Computed values

[ωB97M-V//PBE0-D3(BJ)] gas-phase reaction [Ge(OtBu)2]2 → 2 Ge(OtBu)2 (remark: not checked against measurements): enthalpy of dissociation at 298 K = 108.4 kJ/mol, Gibbs energy change on reaction at 298 K and 1 bar = 42 kJ/mol, Gibbs energy change on reaction at 500 K and 1 bar = -4 kJ/mol, Gibbs energy change on reaction at 700 K and 1 bar = -49 kJ/mol
[ωB97M-V//PBE0-D3(BJ)] gas-phase reaction [Zn(OH)2]2 → 2 Zn(OH)2 (remark: not checked against measurements): enthalpy of dissociation at 298 K = 150.2 kJ/mol, Gibbs energy change on reaction at 298 K and 1 bar = 102 kJ/mol, Gibbs energy change on reaction at 500 K and 1 bar = 68 kJ/mol, Gibbs energy change on reaction at 700 K and 1 bar = 34 kJ/mol
[PBE0-D3(BJ)] gas-phase reaction [GaPh3]2 → 2 GaPh3 (remark: not checked against measurements; the dimer is a loose pair): enthalpy of dissociation at 298 K = 66.7 kJ/mol, reaction entropy at 298 K and 1 bar = 210 J/(mol K)
[PBE0-D3(BJ)] gas-phase reaction [BMe2I]2 → 2 BMe2I (remark: not checked against measurements): enthalpy of dissociation at 298 K = 17.0 kJ/mol, reaction entropy at 298 K and 1 bar = 210 J/(mol K)